Computed values

interstitial H near the interface of orthorhombic HfO2(100) on amorphous SiO2, 0.9 Å into the amorphous SiO2 from interface 1, bonded to 1 O at charge +1, bonded to 1 Si at charge -1 by r²SCAN (remark: one site in one model; a metastable level in HSE06; the H stays a proton, with its electrons on the stack's own atoms; the same calculation in HSE06 missed its lab check) => Et − EV (0/-1, o-HfO₂) 1.33 eV